Simulation summary

crystal & symmetry & case & theory & remark & result \\
\hline
CdO (cadmium oxide) & Fm-3m & Lu replacing Cd (Lu_{Cd}), 12.5% Lu substitution & AM05 & - & density of states within about 0.4 eV of the Fermi level 0.075 states/eV per atom \\
C11b molybdenum digermanide & - & Pb replacing Mo (Pb_{Mo}), 20% Pb substitution & r2SCAN+SOC & - & density of states within about 0.4 eV of the Fermi level 0.413 states/eV per atom \\
trigonal BaSi2 & P-3m1 & (10-11) surface, 11.6 Å film & GGA-PBEsol & - & surface energy 0.57 J/m² \\
ordered In0.25Ga0.5Al0.25P & Amm2 & neutral Al antisite on the In site (Al_{In}) (site 1 of 2), 32 atoms per supercell & DD-r2SCANH & - & calculated widest gap near the Fermi level 2.256 eV; calculated gap between filled and empty levels 2.256 eV \\
YNi4As2 & P42/mnm & neutral Ni-on-As antisite, 28-atom cell, from the pure elements & r2SCAN+rVV10 & doubtful: it includes the strain energy of another functional's geometry & formation energy 2.26 eV \\
Ga2SSe2 & Cc & neutral missing S atom (v_{S}), 30 atoms per supercell & HSE06 & - & mean outward shift of the defect site's first shell of neighbours -0.385 Å; largest shift of a host atom 0.495 Å \\
MgZn2-type CaCd2 & - & (10-10) surface, t_film = 10.3 Å & HSE06 & doubtful: it includes the strain energy of another functional's geometry & surface energy 0.70 J/m² \\
NbNiSn & P63/mmc & Zn substituting for Sn, 1 in 12 & r²SCAN & - & lattice constant a 4.380 Å; lattice constant c 5.823 Å; mean distance from the doped site to its 3 nearest neighbours 2.468 Å; change in volume per atom -1.045 % \\